Q: What does CHGNet 0.3.0 (machine-learned potential) give for fluorite-type NiSi2 (-0.75% isotropic strain within the (110) plane) (remark: without LO-TO splitting)?
A: The ω_max(Γ) is 193 1/cm.

Q: What does r2SCAN give for tetragonal HfNb2Pt intermetallic [P4_2/mmc]?
A: The density of states within about 0.2 eV of the Fermi energy is 0.647 states/eV per atom.

Q: What does vdW-DF give for Sn2Zn2Se3Te [C2] (remark: doubtful: it relaxed to a cell whose proportions differ from the given one's by over 8%)?
A: The mean atomic volume is 31.2 A^3/atom.

Q: What does DD-PBE0 give for triclinic Na3LiH4S4 [P1]?
A: The computed E_gap is 6.07 eV.

Task: estimate the PBEsol+DMFT result for rhombohedral TaZr3Mo3Al intermetallic [R3].
Answer: maximum long-time d-shell magnetic moment in the paramagnetic phase 0.163 μ_B, maximum equal-time d-shell moment 1.798 μ_B and quasiparticle mass renormalisation 1.077

Task: estimate the HSE06 result for rhombohedral NaAg2TlCl6 (sodium silver thallium chloride) [R3].
Answer: ΔE_f -0.93 eV per atom

Task: estimate the MACE-MPA-0 (machine-learned potential) result for stannite-type Cu2ZnGeTe4.
Answer: mean atomic volume 28.4 A^3/atom

Q: What does r2SCAN+D3(BJ) give for trigonal MoBr6 (molybdenum bromide) [P-31m]?
A: The cell parameter a is 6.352 Å, the c is 5.798 Å, the ρ_calc is 4.716 g/cc, the average nearest-neighbor distance ⟨d_NN⟩ is 2.463 Å, the smallest first-neighbour distance of bromine is 2.463 Å and the longest Br–neighbour distance in the first coordination sphere is 2.463 Å.